Simulation summary

Ti(CH3NCH2)(N(CH3)2)2Cp adsorbed on Si-terminated TiSi(210) (axes b < c < a)
functional: rev-vdW-DF2
remark: some starts fell apart, so it may be short-lived
shortest bond from adsorbate Ti to surface Si: 2.69 Å
shortest bond from adsorbate C to surface Ti: 2.28 Å
shortest bond from adsorbate H to surface Ti: 2.11 Å
longest Ti-N bond length within the adsorbate: 2.57 Å